- orthorhombic Pd2Nb (Immm): DFT-r2SCAN (remark: not checked against measurements) ballistic conductance per unit area across the (001) plane 0.592 ×10¹⁵ S/m², ballistic conductance per unit area across the (100) plane 1.06 ×10¹⁵ S/m², ballistic conductance per unit area across the (010) plane 0.918 ×10¹⁵ S/m², ballistic conductance per unit area across the (110) plane 1.03 ×10¹⁵ S/m², ballistic conductance per unit area across the (101) plane 1.04 ×10¹⁵ S/m², ballistic conductance per unit area across the (011) plane 0.870 ×10¹⁵ S/m²
- gaseous TiI2, name: titanium diiodide: B2GP-PLYP-D3(BJ)//ωB97X-D3(BJ) (remark: not checked against measurements; a ground state's spin is unsure; probably a little low, as the bonds to iodine come out too short) first VDE of the corresponding monoanion 1.66 eV
- amorphous gallium zinc oxide with an atomic Ga:Zn ratio of 5:1, O vacancy (charge +1; the missing O was bonded to 3 Ga; nearest metals Ga at 1.8 Å, Ga at 2.1 Å, Ga at 2.6 Å, Ga at 3.1 Å and Ga at 3.1 Å): HSE06 on r²SCAN geometries (remark: not checked against measurements; a learned potential made the glass; this form is never the stable one in HSE06) overall ESR hyperfine broadening from In, Ga and H nuclei (standard deviation σ) 176.2 mT, overall ESR hyperfine broadening from In, Ga and H nuclei (standard deviation σ, single dominant nucleus excluded) 3.5 mT, spin-density participation ratio normalised to a cell of about 170 atoms 0.017
- gas-phase dissociative ionization e⁻ + Ni(CO)3(py) → Ni(CO)2(py)⁺ + CO + 2 e⁻, py: pyridine: r²SCAN-D4//ωB97X-D3(BJ) (remark: not checked against measurements; the double hybrid and the other functionals disagree) minimum energy thermochemically required for the reaction at 0 K 8.33 eV
- the aqueous cleavage of the Si-N bond of Si(OH)2-NH in the ring Si(OH)2NH(SiH2NH)3 (a cluster model of silicon nitride) by water, 3 further explicit waters, in pure water, associative path: ωB97M-V/SMD//B3LYP-D4 (remark: this method missed its lab check) electronic energy of the reactant complex relative to the isolated reactants -41.4 kJ mol⁻¹, ΔE_elec of TS1 (Si-O formation) vs. separated reactants -0.5 kJ mol⁻¹, electronic energy of adduct IM1 with respect to the separated reactants -4.6 kJ mol⁻¹, electronic energy ΔE of the second TS (transfer of 3 H) measured from the separated reactants 23.1 kJ mol⁻¹, ΔE_elec of INT2 (adduct) vs. separated reactants -26.6 kJ mol⁻¹, third-step (Si–N bond scission) transition-state electronic energy relative to the reactants at infinite separation -17.1 kJ mol⁻¹
- cubic GaAs (gallium arsenide) (F-43m), O on As's site at the As core of the 30° Shockley partial, Burgers vector 1/6⟨112⟩, line along ⟨110⟩, glide plane (111), core structure: glide set, with its core atoms paired along the line, one defect per 16.0 Å of line: DFT-r2SCAN (remark: this method missed its lab check in Si; includes the potential of a charged line, which depends on the cell) defect–dislocation interaction energy, attraction counted as positive, Fermi energy 0.1 eV above the valence band edge 1.01 eV, defect–dislocation interaction energy, attraction counted as positive, Fermi energy 0.65 eV above the valence band edge 2.11 eV
- OH⁻-mediated Ge–Si bond scission in the SiGe model cluster GeH2(SiH3)-SiH3 in water, with 3 extra water molecules treated explicitly, 1 mol L⁻¹ etchant, direct pathway involving no adduct: DLPNO-CCSD(T)/CBS//B3LYP-D4 plus ωB97M-V/SMD solvation (remark: this method missed its lab check; the change with temperature is unreliable; ωB97M-V's barriers for Ge and SiGe are far above those from measured etch rates) log10 of the per-bond transition state theory rate in s⁻¹ at 80 °C in 1 M etchant -7.3
- amorphous SiOₓ (x = 1.5) containing one interstitial Zn atom, total cell charge 0, mean over cells of the lowest-energy site: DFT-r2SCAN (remark: not checked against measurements; the glass is a bond-switching model) solution energy with bulk zinc as the reference state 1.36 eV, E_sol vs. isolated Zn atom -0.11 eV
- clean Mo(110), surface Mo atom (bonded to 10 Mo, and to Hf of the adsorbate; level with the adsorbate-free surface's top heavy atom) beside the adsorbed product of the step Hf(NMe2)4 → Hf(NMe2)3* + NMe2*, surface coverage 0.89 nm⁻²: r²SCAN ΔSCF on r²SCAN+rVV10 geometries (remark: its lab check passed, but had no case like this; the product may have lower forms) Mo 3d5/2 BE (vs. E_F, one-point calibration to experiment) 227.52 eV, ΔBE(Mo 3d5/2) vs. the substrate peak -0.38 eV, initial-state contribution to the Mo 3d5/2 core-level shift relative to the substrate peak -0.36 eV, final-state contribution to the Mo 3d5/2 core-level shift relative to the substrate peak -0.02 eV
- one additional N atom incorporated in an amorphous TaN matrix, in one cell, at the most stable site, with nearby atoms Ta 2.05, Ta 2.07, Ta 2.16, Ta 2.22, Ta 2.34 Å away, without zero-point energy: DFT-r2SCAN (remark: not checked against measurements; the glass itself settled at a site, which makes this unsure; a most stable site has a host atom moved to another place, and a lower one may have been missed; a learned potential made the glass) energy of solution per solute atom at the most favorable site with respect to gas-phase N2 -1.78 eV
- initially bare TiN(100), after replacing 5.6 N per nm² by 3 F each, removal of one surface atom as TiF4(g), periodic surface cell, 0.71 nm² in area: r²SCAN+rVV10 (remark: not checked against measurements; a rebuilt layer, which a real surface needn't reach; an upper bound) removal energy at the easiest site found, with any ligands taken from the surface 2.83 eV
- interstitial oxygen in amorphous indium gallium zinc oxide (In:Ga:Zn = 1:3:2), at a site where it rests at charge 0 as a peroxide ion, with O bonded to Zn at 2.06 Å, In at 2.16 Å, Zn at 2.17 Å, and O bonded to Zn at 1.94 Å, Zn at 1.99 Å: DFT-r2SCAN (remark: a learned potential made the glass; not checked against measurements, and a related check on crystals missed; one site in one model) transition level (0/-2) above E_v 0.52 eV
- free-standing (100) slab of polar orthorhombic (Pca21) ZrO2 with 6 cation layers, P ∥ c, 2 HF(ads) per face, 26 Å² cell: r²SCAN+rVV10 (remark: not checked against measurements) average M–OH bond length for surface OH coordinated to 2 cations 2.13 angstrom, average net charge from Bader analysis of surface OH attached to 2 metal centers -0.64 e
- Hf0.5Zr0.5O2:(Ga,Ta) in the polar Pca2₁ phase, on 3.12% and 3.12% of cation sites respectively, stress-free cell, one SQS of composition Hf15Zr15GaTaO64, uniform +P to -P reversal, polar ↔ spacer layers: DFT-PBEsol (remark: not checked against measurements) energy of the switched state relative to the initial state, with the dopant sites unchanged -0.9 meV per formula unit, ½ΔP on switching, c-axis component 52.4 μC cm⁻²
- N on O's site in amorphous In-Ga-Zn oxide (In:Ga:Zn = 2:1:1), at an O site originally bonded to Ga at 1.86 Å, Ga at 1.88 Å, Zn at 2.10 Å, In at 2.14 Å: DFT-HSE06 (remark: a learned potential made the glass; not checked against measurements, and a related check on crystals missed; one site in one model) transition level (+1/-1) above E_v 1.30 eV
- cubic Sc2O3 (Ia-3), interstitial Cu: r²SCAN with HSE06 band edges (remark: a lower state may be missing) ZPL energy for electron capture by the +2 charge state 3.91 eV, lattice reorganization energy λ (e⁻ capture, initial q = +2) 1.06 eV, mean phonon energy ħω for electron capture at q = +2 64 meV, lower bound on the Huang–Rhys factor S for electron capture in charge state +2 16.7, classical barrier for nonradiative electron capture in the +2 charge state 1.91 eV, emission FWHM at 300 K for electron capture in charge state +2 0.67 eV
- binding of C4H5NO4²⁻ to [Fe(H2O)6]³⁺ in water to give [Fe(C4H5NO4)(H2O)3]⁺ and 3 H2O, ligand, in any protonation state: iminodiacetate: r²SCAN-D4/SMD//B3LYP-D4 with no outer waters (remark: the same calculation in ωB97M-V/SMD missed its lab check; the method's mean absolute error on like measurements is 8.8 log units) log₁₀ K_bind (25 °C) 36.9
- amorphous InGaZnO4 (cooled at 270 K/ps), H atom (of a hydroxyl; nearest O at 0.979 and 1.95 Å; its O has Zn at 2.01 Å (which has 5 O), In at 2.14 Å (5 O)) at an O vacancy holding two H (charge +2; as one H on metal and a hydroxyl; the missing O was bonded to 2 In and 1 Ga; nearest metals Ga at 1.8 Å, In at 2.4 Å, Zn at 2.9 Å, In at 3.0 Å and In at 3.7 Å): LAK on r²SCAN geometries (remark: such values missed their lab check, which had only other elements; a learned potential made the glass) C_Q(²H) 0.252 MHz, EFG asymmetry parameter η 0.06
- F_O in amorphous In-Ga oxide (In:Ga = 3:1), average of 4 substituted O sites with 3 In and 1 Ga neighbors: DFT-HSE06 (remark: a learned potential made the glass; not checked against measurements; the sites that gave a value needn't be typical) energy of reaction of ½F2 with the oxygen vacancy of charge 0 to give a filled site of charge +1 (Fermi level at the bottom of the conduction band, negative if energetically favourable) -4.42 eV
- amorphous Al2O3 bearing 7.2 OH groups per square nanometer, O atom (bonded to Mo) of intact adsorbed MoOCl4, surface coverage 0.90 nm⁻²: r²SCAN ΔSCF on r²SCAN+rVV10 geometries (remark: its lab check passed, but had no case like this; one small patch, and a learned potential made the glass; the surface is metastable, as it has a lower form) initial-state contribution to the O 1s core-level shift relative to the substrate peak 2.49 eV
- gas-phase dissociative ionization e⁻ + WF6(NHMe2) → WF5(NHMe2) + F⁺ + 2 e⁻: r²SCAN-D4//ωB97X-D3(BJ) (remark: not checked against measurements) minimum energy thermochemically required for the reaction at 0 K 21.87 eV
- H-terminated Si(110) (apart from the reaction site), band of the symmetric Si-Cl stretch of Cl bonded to Si (mixed with the Si-Si stretch of SiH bonded to two Cl and Si; one mode per cell) at the reacting site after the step SiH2Cl2(g) → SiHCl2* + H* (at two bonded surface atoms (bare Si and bare Si)), computational cell 1.3 nm² in area: DFT-PBEsol (remark: not checked against measurements; the product may have lower forms) infrared band strength per cell for out-of-plane polarisation 27 km/mol
- hexagonal gallium nitride, pair made of a substitutional Ge impurity at the Ga site and a substitutional O impurity at the N site (GeGa–ON), defect charge 0, Cs point symmetry: HSE06 at r²SCAN's lattice mean separation of the defect's oxygen atom from 3 neighbouring gallium atoms 1.886 angstrom
- AbA BcB-stacked Janus bilayer MoSSe (S-Mo-Se/Se-Mo-S), sites labeled bottom to top, uppercase for anions, external vertical field D/ε0, upward taken as positive, frozen geometry, potential in the vacuum above minus that below, external linear potential removed: DFT (LDA) (remark: not checked against measurements) potential step ΔV under a vertical field of 2 V/nm 2110.2 mV